First-principles data

monoclinic NaOH (space group P21/m), (010) surface, 10.1 Å film by AM05 => conduction band minimum below the vacuum level 0.83 eV
FeSi2 (space group Fm-3m) by PBE => mean density of states in a window of roughly ±0.2 eV centred on E_F 0.842 states/eV per atom, average Fermi velocity 4.170 10⁵ m/s, spin polarisation near the Fermi level -4.54 %, maximum local spin moment 0.219 μ_B
GaCu2Sr (space group R-3m, rhombohedral), (11-20)-oriented surface, film thickness 4.2 Å by revPBE+D3(BJ) (remark: doubtful: it includes the strain energy of another functional's geometry) => surface energy per unit area 1.32 J m-2
NiFeB2 (space group Pmc21, orthorhombic) by PET-OMat-S (machine-learned potential) => volume 7.9 Å³/atom
SnGeO4 (space group P-421m, tetragonal), (100)-oriented surface, film thickness 9.2 Å by revTPSS => ionization potential (IP) 7.95 eV
OsSbS (space group P21/c), (001) surface, 5.8 Å film by PBE (remark: doubtful: it includes the strain energy of another functional's geometry) => surface energy per unit area 1.25 J m-2
Sn3S5Se (space group P3m1, trigonal), neutral vacant tin site (VSn) (site 1 of 3), 36-atom supercell, referenced to the pure elements by PBE+D3(BJ) (remark: doubtful) => energy of formation 3.70 eV
Cd6SeS5 (space group P31m, trigonal) by PBEsol+D3 => electron band mass 0.12 m_e
beta-Ga2O3, (001)-oriented surface, film thickness 11.2 Å by LDA => conduction band minimum below the vacuum level 5.79 eV; vs measured: Ga2O3 (C2/m): electron affinity = 4 eV
Ga2NAs (space group P3m1, trigonal) by PET-MAD-S 1.6 (machine-learned potential) => volume 16.7 Å³/atom
AlB2, (10-11)-cut slab, thickness ~12 Å, Mn replacing the outermost Al atoms by PBE => theoretical band gap E_g 0.00 eV
CdPbTe2 (space group R3m, rhombohedral), free-standing 2D crystal, 1L by PBEsol+D3 (remark: doubtful) => ionization potential (IP) 5.29 eV
YNbO4 (space group P2/c), (001) surface, 5.3 Å film by PBEsol => conduction band minimum below the vacuum level 3.17 eV
NaMnP (space group P4/nmm) by LDA => mean density of states in a window of roughly ±0.2 eV centred on E_F 0.614 states/eV per atom, spin polarisation near the Fermi level -24.94 %, maximum local spin moment 1.752 μ_B; vs measured: ordered moment = 3.65 μB (PbFCl type, for Mn, extrapolated to 0 K)
alpha-SnS, chlorine substitutional on sulfur (ClS), (100)-oriented, in-plane biaxial strain of +2.4%, 1 of 16 sites doped by rVV10 (remark: doubtful) => substitution energy 0.02 eV
MoSSe (space group P-6m2, hexagonal), neutral vacant sulfur site (VS), 24-atom supercell, referenced to the pure elements by r2SCAN+rVV10 (remark: doubtful: it includes the strain energy of another functional's geometry) => energy of formation 3.43 eV
epsilon-FeSi, (001)-oriented surface, film thickness 8.8 Å by PBE (remark: doubtful) => WF 4.57 eV
Al2NiCo (space group P4/mmm, tetragonal), (110)-oriented surface, film thickness 4.0 Å by LDA (remark: doubtful: it includes the strain energy of another functional's geometry) => surface energy per unit area 2.36 J m-2
AlRbO2 (space group Pna21, orthorhombic), (010)-oriented surface, film thickness 11.9 Å by PBE => conduction band minimum below the vacuum level 1.71 eV
HfTe2 (space group P-3m1, trigonal), free-standing 2D crystal, number of layers: 5 by PBE+D3(BJ) => cleaving energy 0.56 J m-2
GaTa2C MAX phase (space group P63/mmc, hexagonal), (10-10)-oriented surface, film thickness 10.7 Å by PET-OMat-S (machine-learned potential) => surface energy per unit area 2.72 J m-2
Al2In3As5 (space group Cm, monoclinic), neutral interstitial aluminum (Al(i)), 30-atom supercell, referenced to the pure elements by MACE-MPA-0 (machine-learned potential) => energy of formation 1.90 eV
Sn2SSe3 (space group P21/m, monoclinic) by PET-OMAD-S+D3(BJ) (machine-learned potential) (remark: doubtful: it relaxed to a cell whose proportions differ from the given one's by over 8%) => frequency of the lowest Γ-point optical mode (negative values denote imaginary frequencies) 39.69 1/cm
EuO (space group Fm-3m, cubic), (110)-oriented surface, film thickness 7.0 Å by r2SCAN (remark: doubtful) => mean density of states in a window of roughly ±0.2 eV centred on E_F 0.731 states/eV per atom, spin polarisation near the Fermi level 99.99 %
TiHfSi4 (space group Amm2, orthorhombic), (010)-oriented surface, film thickness 7.2 Å by PBE (remark: doubtful: it includes the strain energy of another functional's geometry) => surface energy per unit area 1.96 J m-2
NbVCO (space group R3m), P substituting for C, 14.3% P by revTPSS => mean density of states in a window of roughly ±0.4 eV centred on E_F 0.503 states/eV per atom
NaLi3I4 (space group Pm-3m) by r2SCAN => alloy formation enthalpy from the Fm-3m parent compounds NaI and LiI 17.00 meV/atom
Si2CGe (space group P3m1), B substituting for C (site 2 of 2), 25% B by r2SCAN => cell parameter a 3.463 Å, c lattice constant 11.90 Å, average distance from the dopant site to its 4 nearest neighbors 2.048 Å, change in average atomic volume 1.156 %
α-GeTe (space group R3m), (11-20) surface, 6.2 Å film by PBEsol => surface energy per unit area 0.46 J m-2
SnSiO4 (space group C2221, orthorhombic), neutral silicon on the tin site (SiSn), 24-atom supercell, referenced to the pure elements by PBE => energy of formation -4.47 eV
Ga2In3Sb5 (space group C2, monoclinic), (100)-oriented surface, film thickness 10.1 Å by PBEsol => ionization potential (IP) 4.83 eV
FeB-type NiY, (010)-oriented surface, film thickness 8.1 Å by PBEsol => WF 3.47 eV